* the gas-phase dissociative ionization e⁻ + TiCl3(dmae) → TiCl3 + dmae⁺ (rearranged) + 2 e⁻, dmae: 2-dimethylaminoethoxo: PBE0-D3(BJ)//ωB97X-D3(BJ) (remark: not checked against measurements) thermodynamic threshold energy at 0 K 9.07 eV
* (101) face of α-cristobalite (SiO₂) bearing 4.9 single silanols (≡Si–OH) per square nanometre, reaction Si-O-H* + GaMe3 → Si-O-GaMe2* + CH4 (next cycle's ligand exchange; following O-H* + SiCl4 → O-SiCl3* + HCl and then O-SiCl3* + H2O → O-SiCl2(OH)* + HCl and then O-SiCl2(OH)* + H2O → O-SiCl(OH)2* + HCl and then O-SiCl(OH)2* + H2O → O-Si(OH)3* + HCl; the grafted Si is bonded to one O of the surface), 1.63 nm² cell: transition-state theory on rev-vdW-DF2//r2SCAN+rVV10 (remark: r2SCAN+rVV10 missed its lab check on barriers) log10 of the rate constant (s⁻¹) for reaction from the adsorbed state at 300 °C 7.7, log10 of the rate constant (s⁻¹) for reaction from the adsorbed state at 400 °C 8.5
* InGaZnO₄ (P2/m), complex of a substitutional Hf impurity at the In site and a Zn-on-Ga antisite, Ga and Zn ordered in rows, charge +1, spin 1/2, on the In site with 6 O at a mean 2.19 Å, about Cs symmetry, nucleus: In with 6 O at 2.15 to 2.25 Å, 3.14 Å from the atom with the most spin: r2SCAN on HSE06 geometries NQCC of ¹¹⁵In 180 MHz, Voronoi spin population of the atom -0.002 electrons
* Si₀.₅Ge₀.₅(100) (2×1), H-capped on every dimer atom, with 6.5 nm⁻² of the H exchanged for F, recoil ejection of Si from the surface, kick along the outward normal to the Si atom and not to its ligands, which has 3 Si-F and 1 Si-Ge bonds to the surface or its ligands and lies 0.98 Å below the highest atom, 1.22 nm² cell at 0 K, one trajectory after a recoil of 5.487 eV, the departing fragment being the kicked atoms with any ligands that hung on them, less any that have broken away: r2SCAN molecular dynamics peak retarding force on the leaving fragment 1.47 eV/Å, rise of the departing fragment at the maximum attractive force 0.15 Å
* dissociative electron ionisation of an isolated Ti(GeH₃)Cl₃ molecule into TiCl₃⁺, neutral GeH₃ and 2 outgoing electrons: CCSD(T)//ωB97X-D3(BJ) (remark: not checked against measurements; some of this molecule's thresholds have a large triples correction) thermodynamic threshold energy at 0 K 10.64 eV
* 4H-SiC (P6₃mc), complex of a substitutional vanadium impurity at the Si site and the C self-interstitial, 4H polytype, charge 0, spin 1/2, on the quasi-cubic site of Si, about Cs symmetry, nucleus: V with 5 C at 1.87 to 2.04 Å, part of the defect and with the most spin: r2SCAN on HSE06 geometries (remark: not checked against measurements) ⁵¹V nuclear quadrupole coupling constant (NQCC) 7.45 MHz
* fifth intermediate in the aqueous cleavage of the Si-N bond of Si(NH2)2(OH)-NH2 (a cluster model of silicon nitride) by HF with H3PO4, 3 further explicit waters, etchant at 1 mol/L, its parts already together, associative path; at this point: adduct: ωB97M-V/SMD//B3LYP-D4 Si(central)–N(leaving) Wiberg index 0.48, IAO charge on the central Si atom 1.83 e, net atomic charge of the leaving N from IAO population analysis -0.77 e, Wiberg bond index of the newly formed Si–F bond 0.53
* perovskite BaTiO₃ with 1 Ti replaced by Nb and 1 O by N in a supercell of 8 formula units, lowest arrangement found, stress-free, space group Cm, pseudocubic axes a ≤ b ≤ c: LDA (remark: not checked against measurements) lattice parameter a 3.954 Å, b-axis lattice constant 3.954 Å, length of lattice vector c 3.997 Å, V per formula unit 62.48 Å³, average inter-octahedral bond angle at the shared anions 173.4 degrees, largest departure of a unit-cell angle from 90° 0.1 degrees
* F-covered bixbyite Y₂O₃(111) with 3.1 F atoms per nm², reaction Y* + F* + H2(g) → YH* + HF(g) at a top Y atom (originally bonded to 3 O and 3 F), 1.94 nm² cell: HSE06-D3(BJ)//r2SCAN+rVV10 (remark: not checked against measurements) reaction energy of ligand uptake 2.24 eV
* an As vacancy near the interface of pseudomorphic Al0.25Ga0.75As on GaAs(001), 5.0 Å into the Al0.25Ga0.75As from interface 1, at a site bonded to 1 Al + 3 Ga: HSE06 (remark: one site in one model; this method missed its lab check) isotropic part of the 69Ga hyperfine tensor at the atom with the largest spin, charge state 0 1685.7 MHz
* Mo (Im3̄m), ordered alloy with Ni substituting for 1 of 16 Mo atoms, neutral Mo15Ni cell of symmetry Pm-3m, in tension along [100], other stresses relaxed: PBEsol (remark: not checked against measurements; earlier instabilities weren't tested) tensile σ_ideal (first true-stress peak) 23.9 GPa, critical engineering strain ε_c at peak tensile stress 11.2 %, relative change in theoretical tensile strength σ_th vs. the pure host -20.7 %
* (2×2) phase of fcc-site O on Ir(111) at 1/4 ML coverage, surface Ir atom (bonded to O and 9 Ir, and to Cl of the adsorbate; 1.2 Å below the adsorbate-free surface's top heavy atom) beside reacted MoOCl4 (split into Cl3MoO (on Ir and O) and Cl (on Ir)), coverage 0.98 per nm²: PBEsol ΔSCF on r2SCAN+rVV10 geometries (remark: its lab check passed, but had no case like this; other products may be lower) Ir 4f7/2 binding energy (referenced to the Fermi level, calibrated to one measured line) 60.74 eV, Ir 4f7/2 relative binding energy (substrate line set to zero) -0.07 eV
* rutile SnO2 (P42/mnm), Ga on Sn's site, charge +1, no free-carrier scattering, 1e20 defects/cm³: PBEsol (partly with r2SCAN force constants) + T-matrix and Boltzmann transport (remark: the same calculation in r2SCAN missed its lab check on dopants that give free carriers) mean inverse phonon lifetime at 1.5 THz from the defect mass difference alone 0.16 ns⁻¹, mean inverse phonon lifetime at 2 THz from the defect mass difference alone 0.58 ns⁻¹, mean inverse phonon lifetime at 3 THz from the defect mass difference alone 5.0 ns⁻¹, mean inverse phonon lifetime at 4 THz from the defect mass difference alone 20 ns⁻¹, mean inverse phonon lifetime at 6 THz from the defect mass difference alone 20 ns⁻¹, mean inverse phonon lifetime at 8 THz from the defect mass difference alone 34 ns⁻¹
* clean Si(001)-2×1, band of the Ge-Si stretch of SiH3 bonded to Ge (one mode per cell) at the reacting site after the step SiH4(g) → SiH3* + H* (at neighbouring atoms of two dimers in one row (bare Si and bare Ge)), 2.4 nm² cell: r2SCAN+rVV10 (remark: not checked against measurements; the product may have lower forms) infrared intensity I_⊥ (per cell, field perpendicular to the surface plane) 0.0 km/mol
* amorphous In-Zn oxide (In:Zn = 1:2), O atom (neighbours Zn at 1.98 Å (which has 4 O), Zn at 2.09 Å (4 O), In at 2.10 Å (4 O), Zn at 2.13 Å (3 O); 2.38 Å from the defect) at an O vacancy with one H 2.5 Å away (charge -1; as H on metal; the missing O was bonded to 1 In and 3 Zn; the metals nearest to the vacant site are In at 1.6 Å, Zn at 1.8 Å, Zn at 1.8 Å, Zn at 2.1 Å and In at 3.4 Å): LAK on r2SCAN geometries (remark: such values missed their lab check; a learned potential made the glass; it may ionize in a larger cell; metals trap two of the electrons, and in HSE06 such forms are almost never as stable as charge +1) nuclear quadrupole coupling constant C_Q of ¹⁷O 1.93 MHz, asymmetry parameter η of the electric field gradient tensor 0.50
* HfO₂/SiO₂ (IL)/Si(110), Si atom (bonded to 3 O at 1.71 Å and 1 Hf at 3.13 Å; 1.3 Å from the defect's centre; 1.6 Å into the amorphous SiO2 from the Si/SiO2 interface at the channel's upper face) at an O vacancy (charge 0; 2.2 Å into the amorphous SiO2 from the SiO2/HfO2 interface nearest the channel's upper face) in a stack: HSE06 (remark: one small model of the interface) ground-state IAO charge of Si 0.98 e